When an ordered monolayer of the carboxylic acid C5H10O2 (R-COOH → RCOO* + ½ H2, R = butyl) on adsorbate-free Cu(100) surface (5.26 × 10¹⁴ molecules/cm², 2 per cell) is calculated with optB88-vdW on rev-vdW-DF2 geometries (remark: not checked against measurements; noisy by about 0.05 eV), the substrate work function before coating is 4.83 eV.